Calculated properties

According to optB88-vdW, I substituting for S (site 3 of 7) in TaW3S7Te (P1) (1 in 14) (remark: doubtful: it includes the strain energy of another functional's geometry) has a substitution energy of 0.85 eV.